{"compound": "clean bixbyite In2O3(111) surface", "system": "C atom (bonded to 3 H and N; one of 4 alike) of intact adsorbed SiMe2(NMe2)2, 0.56 nm⁻² coverage", "method": "PBEsol ΔSCF on r2SCAN+rVV10 geometries", "remark": "not checked against measurements", "core-level C 1s binding-energy shift (relative to C bonded to 3 H and N in gaseous SiMe2(NMe2)2) [eV]": 0.41}
{"compound": "cubic SrTiO3", "space_group": "Pm-3m", "system": "Mn on Sr's site", "method": "r2SCAN meta-GGA", "distance from the Mn atom to its nearest neighbour, O (charge +2) [Å]": 1.80, "displacement of the Mn atom from the lattice site (charge +2) [Å]": 1.13, "distance from the Mn atom to its nearest neighbour, O (charge +1) [Å]": 1.96, "displacement of the Mn atom from the lattice site (charge +1) [Å]": 0.94, "distance from the Mn atom to its nearest neighbour, O (charge 0) [Å]": 2.21, "displacement of the Mn atom from the lattice site (charge 0) [Å]": 0.71}
{"compound": "HfO2 (hafnium(IV) oxide)", "space_group": "Pca21, No. 29", "system": "indium-for-hafnium substitution (In_Hf), charge +1, spin 1, about C1 symmetry, nucleus: O with 3 Hf at 2.11 to 2.25 Å and 1 O at 2.34 Å, 4.43 Å from the atom with the most spin", "method": "HSE06 hybrid DFT", "remark": "a lower, rearranged state exists; the electron may be partly the host's own", "isotropic ¹⁷O hyperfine coupling a [MHz]": -24.8, "axial ¹⁷O hyperfine coupling b (A∥ = a + 2b) [MHz]": -33.3, "quadrupole coupling eQVzz/h of ¹⁷O [MHz]": -5.85, "field-gradient asymmetry η": 0.10, "net spin on the atom (in its Voronoi cell) [electrons]": 0.415, "net s spin on the atom (in its PAW sphere) [electrons]": 0.009}
{"compound": "the reaction Ru(hfac)2(CO)2* → Ru(hfac)(CO)2* + hfac* on Ru(0001) precovered with 23.9 B per nm²", "system": "1.59 nm² cell, hfac: hexafluoroacetylacetonate", "method": "harmonic transition-state theory on rev-vdW-DF2", "remark": "this method missed its lab check on clean surfaces' barriers; the surface itself rearranges; the search may have missed a lower arrangement of the layer; only an estimate, as no saddle converged; may be too fast, as any rise to the separated fragments isn't counted", "log10 of the forward rate constant in s⁻¹ (200 °C)": 2.5, "log10 of the forward rate constant in s⁻¹ (300 °C)": 4.6, "log10 of the forward rate constant in s⁻¹ (400 °C)": 6.1, "log10 of the reaction probability per collision from the gas (300 °C)": -5.4}